DFT results

IGZO (InGaZnO4) (P2/m, monoclinic), point defect Zn_In, Ga and Zn ordered in rows, charge 0, spin 1/2, on the In site with 6 O at a mean 2.19 Å, about C2h symmetry / DD-PBE0 on HSE06 geometries / net spin magnetization summed over all Ga sites 0.00 electrons / net spin magnetization summed over all In sites -0.01 electrons / net spin magnetization summed over all O sites 0.90 electrons / net spin magnetization summed over all Zn sites 0.12 electrons
wurtzite gallium(III) nitride (P63mc, hexagonal), point defect Ge_N, charge q = +1, electron spin 1, symmetry ≈ C_3v / PBEsol on HSE06 geometries / net spin magnetization summed over all Ga sites 0.45 electrons / net spin magnetization summed over all Ge sites 0.72 electrons / net spin magnetization summed over all N sites 0.84 electrons